{"formula": "Al2S3", "sg": "R-3c", "lab value": "Al2S3 (P61): formation enthalpy -172.9 kcal/mol (298 K, combustion microbomb calorimetry)", "xc": "rSCAN", "formation energy [eV/atom]": -1.23}
{"formula": "InGa4PSb4", "sg": "R3m", "xc": "DFT (PBEsol)", "formation energy [eV/atom]": -0.09}
{"formula": "Ti2ZrMoSe6S2", "sg": "C2", "xc": "r2SCAN+rVV10", "formation energy [eV/atom]": -1.21}
{"formula": "Cs2GeF2Cl4", "sg": "I4/mmm", "xc": "DFT-LDA", "remark": "doubtful: it includes the strain energy of another functional's geometry", "formation energy [eV/atom]": -2.05}